First-principles data

| crystal | space group | system | theory | result |
|---|---|---|---|---|
| Ta2Co3Al3 | P4mm | - | revTPSS | density of states within about 0.2 eV of the Fermi level 0.679 states/eV per atom |
| Y3Co2Sn4 | P-6 | - | AM05 | density of states within about 0.2 eV of the Fermi level 0.356 states/eV per atom |
| Ir5GaAl4 | P4/mmm | on the lattice of Co5GaAl4 | SOGGA | density of states within about 0.2 eV of the Fermi level 0.198 states/eV per atom |
| Y2MnPd4As3 | P-4m2 | - | r2SCAN meta-GGA | density of states within about 0.2 eV of the Fermi level 0.427 states/eV per atom; spin polarisation near the Fermi level 13.85 %; largest spin moment on one atom 4.126 μB |
| Ta3W | Immm | under +1.8% shear between [100] and [010] | r2SCAN meta-GGA | density of states within about 0.2 eV of the Fermi level 0.884 states/eV per atom; mean Fermi velocity 5.130 10⁵ m/s; energy relative to the unstrained cell 1.062 meV/atom; shear stress 1.077 GPa |
| NiAs-type VS | - | external pressure of 10 GPa | r2SCAN meta-GGA | density of states within about 0.2 eV of the Fermi level 0.666 states/eV per atom; mean Fermi velocity 3.962 10⁵ m/s |
| TiFe2Al | Fm-3m | - | GGA-PBEsol | density of states within about 0.2 eV of the Fermi level 0.886 states/eV per atom; mean Fermi velocity 2.172 10⁵ m/s; spin polarisation near the Fermi level -75.40 %; largest spin moment on one atom 0.587 μB |
| CoNi5 | P-62m | +1% biaxial strain in the (0001) plane | r2SCAN meta-GGA | density of states within about 0.2 eV of the Fermi level 1.380 states/eV per atom; spin polarisation near the Fermi level -79.01 %; largest spin moment on one atom 2.044 μB; energy relative to the unstrained cell 2.548 meV/atom; mean in-plane stress, positive in tension 3.935 GPa |
| RuFe2ZnC | P4/mmm | external pressure of 15 GPa | TM | density of states within about 0.2 eV of the Fermi level 0.645 states/eV per atom; spin polarisation near the Fermi level -37.54 %; largest spin moment on one atom 1.847 μB |
| Ti3Ag3Co2 | R-3m | using the Ti3Ag3Pt2 cell parameters | GGA-PBEsol | density of states within about 0.2 eV of the Fermi level 1.265 states/eV per atom; spin polarisation near the Fermi level -7.30 %; largest spin moment on one atom 0.769 μB |
| NbCrN | P4/nmm | ε_[110] = -0.5%, uniaxial | r²SCAN+rVV10 | density of states within about 0.2 eV of the Fermi level 0.362 states/eV per atom |
| A15 V3Co | - | -1% (110) biaxial strain | r2SCAN meta-GGA | density of states within about 0.2 eV of the Fermi level 0.642 states/eV per atom; energy relative to the unstrained cell 3.190 meV/atom; mean in-plane stress, positive in tension -4.259 GPa |
| Cr7Ga | I4/mmm | - | rMS-RPBEl | density of states within about 0.2 eV of the Fermi level 0.913 states/eV per atom; largest spin moment on one atom 0.001 μB |
| ScMnPt2 | P4/mmm | -1.2% biaxial strain in the (001) plane | TM | density of states within about 0.2 eV of the Fermi level 0.352 states/eV per atom; mean Fermi velocity 4.729 10⁵ m/s; spin polarisation near the Fermi level -82.40 %; largest spin moment on one atom 3.604 μB |
| LuNiGa5 | P4/mmm | +1.5% biaxial strain in the (001) plane | HSE06 hybrid DFT | density of states within about 0.2 eV of the Fermi level 0.338 states/eV per atom; energy relative to the unstrained cell 4.246 meV/atom; mean in-plane stress, positive in tension 2.618 GPa |
| 1T-NbS2 | P-3m1 | - | HSE06+D3(BJ) | density of states within about 0.2 eV of the Fermi level 0.422 states/eV per atom; mean Fermi velocity 6.098 10⁵ m/s; shear modulus (Hill average) 50.36 GPa; Young's modulus (Hill average) 118.3 GPa; energy relative to the R3m structure 37.97 meV/atom; Poisson's ratio (Hill average) 0.175 |